Computed values

## ZnRuGa in Pmmm, keeping the MgRuGa lattice
HSE06 results
average DOS within approximately ±0.2 eV of the Fermi level: 0.359 states/eV per atom
avg. Fermi velocity vF: 6.675 10⁵ m/s

## YIn in Pm-3m, on the lattice of YAg
HSE06 results
average DOS within approximately ±0.2 eV of the Fermi level: 0.341 states/eV per atom
avg. Fermi velocity vF: 5.107 10⁵ m/s

## Ta₂VCo₂Cu in C2/m
HSEsol results
average DOS within approximately ±0.2 eV of the Fermi level: 0.633 states/eV per atom

## LuCuGe in P6₃mc
r2SCAN results
average DOS within approximately ±0.2 eV of the Fermi level: 0.118 states/eV per atom

## SnMoS4 in Cm
optB88-vdW results
average DOS within approximately ±0.2 eV of the Fermi level: 0.356 states/eV per atom

## Zn₃PdAg in C2/c, at a pressure of 7.5 GPa
HSE06 results
average DOS within approximately ±0.2 eV of the Fermi level: 0.230 states/eV per atom

## W2Ti in Cmcm
optB86b-vdW results
average DOS within approximately ±0.2 eV of the Fermi level: 0.865 states/eV per atom

## Si2GeSn in P3m1, -3% biaxial strain in the (10-10) plane, other dimensions held
MGGAC results
average DOS within approximately ±0.2 eV of the Fermi level: 0.060 states/eV per atom

## TaNbW2C3 in R3m
rev-vdW-DF2 results
average DOS within approximately ±0.2 eV of the Fermi level: 0.441 states/eV per atom

## ZrTiNi in P4/nmm, keeping the ZrTiPd lattice
HSE06 results
average DOS within approximately ±0.2 eV of the Fermi level: 0.705 states/eV per atom

## TaMo2CN2 in Cm
r2SCAN-L results
average DOS within approximately ±0.2 eV of the Fermi level: 0.305 states/eV per atom

## LiPd₂Sn in Fm-3m, keeping the ZrPd₂Sn lattice
LAK results
average DOS within approximately ±0.2 eV of the Fermi level: 0.445 states/eV per atom
avg. Fermi velocity vF: 8.230 10⁵ m/s

## IrPt in P4/nmm
HSE06 results
average DOS within approximately ±0.2 eV of the Fermi level: 0.756 states/eV per atom
avg. Fermi velocity vF: 6.250 10⁵ m/s

## Ta₃W₂Ti in P4/mmm
PBEsol results
average DOS within approximately ±0.2 eV of the Fermi level: 1.132 states/eV per atom
Voigt–Reuss–Hill shear modulus: 68.43 GPa
Young's modulus (Voigt–Reuss–Hill average): 185.4 GPa
C11: 335.0 GPa
C12: 149.0 GPa
C13: 163.0 GPa

## B2 AuMg in Pm-3m
r2SCAN+rVV10 results
average DOS within approximately ±0.2 eV of the Fermi level: 0.268 states/eV per atom
avg. Fermi velocity vF: 14.05 10⁵ m/s

## Ni5Si in Cmmm
LDA results
average DOS within approximately ±0.2 eV of the Fermi level: 1.206 states/eV per atom
maximum local spin moment: 0.001 μ_B

## ScRh₂Ni in P4/mmm
PBEsol+SOC results
average DOS within approximately ±0.2 eV of the Fermi level: 1.102 states/eV per atom

## BaAgC₂ in P4/mmm
LAK results
average DOS within approximately ±0.2 eV of the Fermi level: 1.007 states/eV per atom

## Ta2Al in I4/mmm
SOGGA results
average DOS within approximately ±0.2 eV of the Fermi level: 0.945 states/eV per atom
avg. Fermi velocity vF: 3.130 10⁵ m/s

## ScInC in R-3m, keeping the ScInO lattice
r2SCAN results
average DOS within approximately ±0.2 eV of the Fermi level: 0.466 states/eV per atom
isotropically averaged Drude plasma energy: 4.784 eV
bare in-plane plasma frequency ωp,ab: 5.250 eV
ωp ∥ c: 3.679 eV
orientationally averaged ρλ figure of merit: 13.39 10⁻¹⁶ Ω m²
in-plane ρ0 × λ (⊥ c): 11.17 10⁻¹⁶ Ω m²

## Mo6CoCu in Pm-3
BLYP results
average DOS within approximately ±0.2 eV of the Fermi level: 1.164 states/eV per atom
DOS spin polarization near EF: -15.57 %

## LaLiAuAg in R3m, on the lattice of LaPdAuAg
r2SCAN+SOC results
average DOS within approximately ±0.2 eV of the Fermi level: 0.828 states/eV per atom
avg. Fermi velocity vF: 2.617 10⁵ m/s

## Pt₂B in P6₃/mmc
MS-B86bl results
average DOS within approximately ±0.2 eV of the Fermi level: 0.567 states/eV per atom
structural energy difference relative to the Pnnm form: 38.98 meV per atom

## ZrAuAg2 in I4/mmm
HSE06 results
average DOS within approximately ±0.2 eV of the Fermi level: 0.474 states/eV per atom
avg. Fermi velocity vF: 5.070 10⁵ m/s